{"formula": "Si(001)-(2×1):H surface, apart from the reacting sites", "case": "reaction SiCl4(g) → SiCl3* + Cl* (dissociative adsorption) at neighbouring atoms of two dimers in one row (bare Ge and bare Ge), surface supercell of 2.36 nm²", "xc": "transition-state theory on r2SCAN+rVV10", "remark": "this method missed its lab check on barriers; a barrierless path may exist", "log10 of the gas-surface reaction rate in s⁻¹ per free site at a reactant gas pressure of 1 Torr and 400 °C": 0.8, "log10 of the gas-surface reaction rate in s⁻¹ per free site at a reactant gas pressure of 1 Torr and 600 °C": 1.1, "log10 of the gas-surface reaction rate in s⁻¹ per free site at a reactant gas pressure of 1 Torr and 800 °C": 1.3, "log10 of the gas-surface reaction rate in s⁻¹ per free site at a reactant gas pressure of 1 Torr and 1000 °C": 1.5, "log k (base 10, s⁻¹) referenced to the adsorbed state, T = 400 °C": 9.3, "log k (base 10, s⁻¹) referenced to the adsorbed state, T = 600 °C": 10.0}
{"formula": "α-cristobalite SiO₂(101) with 4.9 single Si-OH groups per nm²", "case": "reaction O-H* + AlMe3 → O-AlMe2* + CH4 (first ligand exchange), surface supercell of 1.63 nm²", "xc": "transition-state theory on rev-vdW-DF2//r2SCAN+rVV10", "remark": "r2SCAN+rVV10 missed its lab check on barriers", "log10 of the gas-surface reaction rate in s⁻¹ per free site at a reactant gas pressure of 1 Torr and 200 °C": 4.6, "log10 of the gas-surface reaction rate in s⁻¹ per free site at a reactant gas pressure of 1 Torr and 300 °C": 3.8, "log10 of the gas-surface reaction rate in s⁻¹ per free site at a reactant gas pressure of 1 Torr and 400 °C": 3.2, "log k (base 10, s⁻¹) referenced to the adsorbed state, T = 100 °C": 8.0, "log k (base 10, s⁻¹) referenced to the adsorbed state, T = 200 °C": 9.1, "log k (base 10, s⁻¹) referenced to the adsorbed state, T = 300 °C": 9.8}